Compound & System & Theory & Remark & Result \\
\hline
scission of surface-bound CNH into surface-bound NH and a carbon adatom on the Al/Co termination of CoAl(110) & - & r²SCAN+rVV10//rev-vdW-DF2 & not checked against measurements; the slab's lower magnetic state isn't used & ΔE$_{rxn}$ (species adsorbed separately) -0.24 eV \\
the reaction HCO* → CO* + H* on Al/Ir-terminated IrAl(110) & - & rev-vdW-DF2 & not checked against measurements & ΔE$_{rxn}$ (species adsorbed separately) -1.11 eV \\
amorphous SiO$_2$ surface with an OH density of 4.1 nm⁻² & reaction O-H* + (O)2Zr(C5H5)(NMe2)* → (O)3Zr(C5H5)* + HNMe2 (later ligand exchange; following O-H* + ZrCp(NMe2)3 → O-Zr(C5H5)(NMe2)2* + HNMe2 and then O-H* + O-Zr(C5H5)(NMe2)2* → (O)2Zr(C5H5)(NMe2)* + HNMe2; the grafted Zr is bonded to two O of the surface), A = 1.45 nm² per surface cell & r²SCAN+rVV10 & not checked against measurements; may be largely strain; one patch of a glass that a learned potential made & energy change of reaction, final state = separated products 0.24 eV; reaction energy to the adsorbed products, before desorption -0.39 eV; desorption energy of the gaseous product 0.63 eV \\
Cu(111) (clean surface) & reaction PhPO3H2 → C6H6O3P* + H* (by O-H scission; PhPO3H2 = phenylphosphonic acid), A = 0.88 nm² per cell & rev-vdW-DF2//r²SCAN+rVV10 & not checked against measurements & energy change of reaction from isolated reactants to adsorbed products -1.36 eV \\
hydrogenated amorphous silicon carbide (SiC:H) with 42% H (modelled as Si40C44H60) & reaction Si-C + NH3 → Si-NH2 + H-C of one molecule with one Si-C bond, at one 1.91 Å bond picked as typical, with the attacked Si bonded to 4 C, and the leaving C to 1 H and 3 Si at angles of 107°, 111° and 115° to the bond & rev-vdW-DF2 on r²SCAN+rVV10 geometries & the same calculation in r2SCAN+rVV10 missed its lab check on reaction energies; the glass is a bond-switching model; other bonds change too & reaction energy ΔE referenced to the isolated molecule and the bare glass, negative if favorable 2.48 eV \\
dimer-reconstructed Si(100)-(2×1) surface with each dimer atom capped by one Cl & etch step (*Si)SiCl3 → *SiCl + SiCl2(g) (SiCl2 leaving; once the site has reacted with 2 Cl2), surface area of 1.18 nm² per cell & RPBE//r²SCAN+rVV10 & r2SCAN+rVV10 missed its lab check on desorption; includes the strain of a crowded layer & reaction energy with the separated products as the final state -0.78 eV; product desorption energy -0.76 eV \\
amorphous Al$_2$O$_3$ surface with an OH density of 7.2 nm⁻² & reaction Mo(CO)6 → Mo(CO)5* + CO at a full inhibitor layer of hexanethiol (bound by HexSH + OH* → C6H13S* + H2O; 4.5 per nm²), less one molecule per cell,, A = 1.11 nm² per cell & ωB97M-V//r²SCAN+rVV10 & not checked against measurements; one patch of a glass that a learned potential made; the slab has a lower form & reaction energy including product desorption, relative to the separated reactants 0.69 eV \\
CH$_3$C(CH)O + O → CH$_3$C(C)O + OH reaction with all species adsorbed on Mo(110) & - & rev-vdW-DF2 & not checked against measurements & ΔE$_{rxn}$ (species adsorbed separately) 0.79 eV \\
the reaction Ti(N(CH3)2)Cl2* → TiCl2* + N(CH3)2* on Si-terminated C54-TiSi2(111) & - & r²SCAN+rVV10//rev-vdW-DF2 & this method puts whole depositions too far uphill & ΔE$_{rxn}$ (species adsorbed separately) 0.11 eV \\
reaction Ru(cymene)(chd)* + O* → Ru(cyclo[C(CH(CH2)(CH3))CHCHC(CH3)CHCH])(chd)* + OH* on Ru(10-15) & chd: 1,3-cyclohexadiene, cymene: p-cymene & RPBE//rev-vdW-DF2 & this method puts whole depositions too far uphill & ΔE$_{rxn}$ (species adsorbed separately) 0.62 eV \\
the reaction CH3C(CH2)NC(CH3)NC(CH2)CH2* → CH2C(CH2)NC(CH3)NC(CH2)CH2* + H* on Ni-terminated δ-Ni2Si(100) (axes b < a < c) & - & rev-vdW-DF2 & not checked against measurements & ΔE$_{rxn}$ (species adsorbed separately) 0.29 eV \\
reaction O2* → 2 O* on Ni/Si-terminated NiSi(010) (axes b < a < c) & - & r²SCAN+rVV10//rev-vdW-DF2 & not checked against measurements & ΔE$_{rxn}$ (species adsorbed separately) -4.23 eV \\
the reaction Al(C2H5)(CH3O)* → Al(CH3O)* + C2H5* on Al-terminated Al3Ta(110) & - & r²SCAN+rVV10//rev-vdW-DF2 & this method puts whole depositions too far uphill & ΔE$_{rxn}$ (species adsorbed separately) 1.02 eV \\
surface reaction Al(CH$_3$)$_3$Br* + TiBr$_3$* ⟶ Al(CH$_3$)$_2$Br* + Ti(CH$_3$)Br$_3$* on the Al-terminated Al$_3$Ti(110) slab & - & r²SCAN+rVV10//rev-vdW-DF2 & this method puts whole depositions too far uphill; may include the slab's own magnetism; the program warned about an electronic state; an adsorbate has partly split & ΔE$_{rxn}$ (species adsorbed separately) -0.56 eV \\
MoOI(ads) → MoO(ads) + I(ads) on Si-terminated tetragonal MoSi$_2$(112) & - & optB88-vdW//rev-vdW-DF2 & this method puts whole depositions too far uphill & ΔE$_{rxn}$ (species adsorbed separately) 0.28 eV \\
CHNH$_2$* → CHNH* + H* on Al/Rh-terminated RhAl(110) & - & RPBE//rev-vdW-DF2 & not checked against measurements & ΔE$_{rxn}$ (species adsorbed separately) -0.12 eV \\